First-principles data

Substitutional Rb on the K site in cubic potassium hydride KH (Fm-3m, No. 225) (1 in every 16 substituted) was studied in PET-OMAD-S (machine-learned potential), where its substitution energy equals 0.11 eV.
Within DFT (PBEsol), substitutional Sn on the Sb site (site 1 of 2) in triclinic In2AsSb (P1, No. 1) (1 in every 8 substituted) is found to have a substitution energy of 0.79 eV.
Substitutional Mg on the Ag site (site 4 of 5) in monoclinic intermetallic Ag5CuAl4 (Pm, No. 6) (1 in every 20 substituted) was studied in optPBE-vdW (remark: doubtful: it includes the strain energy of another functional's geometry), where its substitution energy equals -0.12 eV.
Substitutional Cd on the In site in orthorhombic scandium indium oxide Sc3InO2 (Pmmn, No. 59) (1 in every 4 substituted) was studied in r2SCAN meta-GGA, where its substitution energy equals 0.49 eV.
Substitutional N on the O site (site 1 of 3) in monoclinic K2S2O5 (P21/m, No. 11) (1 in every 20 substituted) was studied in vdW-DF-C09 (remark: doubtful: it includes the strain energy of another functional's geometry), where its substitution energy equals 4.04 eV.
Within MACE-MPA-0 (machine-learned potential), Mg substituting for Sc in ScAs (P63/mmc) (1 in 16) is found to have a substitution energy of 1.99 eV.
Within DFT (PBEsol), substitutional As on the Ge site (site 12 of 13) in triclinic tin germanide SnGe13 (P1, No. 1) (1 in every 26 substituted) is found to have a substitution energy of 0.52 eV.
Within SevenNet-0 (machine-learned potential), B substituting for C (next to 3 Hf and 3 V) in Hf2VC3 (P-3m1) (1 in 12) is found to have a substitution energy of 0.24 eV.
Within r2SCAN meta-GGA, substitutional Sn on the Ga site (site 2 of 4) in orthorhombic indium gallium aluminum phosphide InGa4AlP6 (Pmm2, No. 25) (1 in every 8 substituted) is found to have a substitution energy of 2.08 eV.
Ca substituting for Sr (site 1 of 2) in BaSr3Ti4O12 (P4/mmm) (1 in 6) was studied in HSE06 hybrid DFT, where its substitution energy equals 0.33 eV.
Substitutional Bi on the Pb site (site 1 of 3) in triclinic lead cadmium tin selenide Pb3CdSn2Se6 (P1, No. 1) (1 in every 6 substituted) was studied in r2SCAN meta-GGA (remark: doubtful), where its substitution energy equals 1.26 eV.
Substitutional Tl on the In site in tetragonal intermetallic InGaSn2 (P4/mmm, No. 123) (1 in every 8 substituted) was studied in r2SCAN meta-GGA (remark: doubtful: the cells may differ in a second way, such as a distortion that only some of them made, so their differences needn't come from the stated change), where its substitution energy equals 0.58 eV.
Within DFT (PBEsol), W substituting for Co in VCo3 (Pm-3m) (1 in 24) is found to have a substitution energy of 1.08 eV.
Within MACE-MPA-0 (machine-learned potential), substitutional Ag on the Pd site in orthorhombic intermetallic HfPd (Cmcm, No. 63) (1 in every 12 substituted) is found to have a substitution energy of 1.58 eV.
Within r2SCAN meta-GGA, substitutional Au on the Al site (12-fold site) in ε-Fe5Al8 (1 in every 16 substituted) (remark: doubtful: it includes the strain energy of another functional's geometry) is found to have a substitution energy of 0.44 eV.
Substitutional Zr on the Ca site in cubic intermetallic Ca2PtAu (Fm-3m, No. 225) (1 in every 16 substituted) was studied in r2SCAN+SOC (remark: doubtful: it includes the strain energy of another functional's geometry), where its substitution energy equals -0.06 eV.
Within PBEsol+D3, substitutional Bi on the S site in stannite-type Cu2HgGeS4 (1 in every 16 substituted) (remark: doubtful: it includes the strain energy of another functional's geometry) is found to have a substitution energy of 2.07 eV.
Substitutional W on the Zr site in tetragonal zirconium rhodium platinum silicide Zr2RhPt3Si4 (P-4m2, No. 115) (1 in every 8 substituted) was studied in MACE-MPA-0 (machine-learned potential), where its substitution energy equals 4.08 eV.
Substitutional Li on the Hf site in 1T-HfS2 (P-3m1, No. 164) (1 in every 9 substituted) was studied in r2SCAN meta-GGA (remark: doubtful: it includes the strain energy of another functional's geometry), where its substitution energy equals 6.33 eV.
Substitutional Hf on the Sc site in hexagonal scandium cobalt boride ScCo3B2 (P6/mmm, No. 191) (1 in every 6 substituted) was studied in PET-MAD-S 1.6 (machine-learned potential), where its substitution energy equals -0.17 eV.
Within HSE06 hybrid DFT, substitutional Ga on the As site in orthorhombic hafnium rhodium arsenide HfRhAs (Pnma, No. 62) (1 in every 8 substituted) is found to have a substitution energy of 1.05 eV.
Substitutional Ti on the Ag site in trigonal silver aluminum sulfide AgAlS2 (P3m1, No. 156) (1 in every 9 substituted) was studied in SevenNet-0 (machine-learned potential), where its substitution energy equals -1.09 eV.
Substitutional Mg on the Bi site (site 1 of 2) in rhombohedral bismuth selenide Bi3Se4 (R-3m, No. 166) (1 in every 12 substituted) was studied in r2SCAN+D3(BJ)-ATM, where its substitution energy equals -2.44 eV.
Within N12, substitutional Ag on the Pt site (next to 2 Al, 4 Pt, 4 Sc and 1 Si) in orthorhombic scandium platinum aluminum silicide Sc2Pt4AlSi (Amm2, No. 38) (1 in every 24 substituted) (remark: doubtful: it includes the strain energy of another functional's geometry) is found to have a substitution energy of 1.58 eV.